When the O_i–Si_Hf complex in ferroelectric orthorhombic HfO2 (charge +1, spin 1/2, about C1 symmetry, nucleus: O with 1 Si at 1.89 Å and 2 Hf at 2.09 to 2.17 Å, 2.39 Å from the atom with the most spin) is calculated with DD-PBE0 on HSE06 geometries (remark: the electron may be partly the host's own), the isotropic ¹⁷O hyperfine coupling a is -4.66 MHz, the axial ¹⁷O hyperfine coupling b (A∥ = a + 2b) is -8.19 MHz, the quadrupole coupling eQVzz/h of ¹⁷O is -3.39 MHz and the net spin on the atom (in its Voronoi cell) is 0.045 electrons.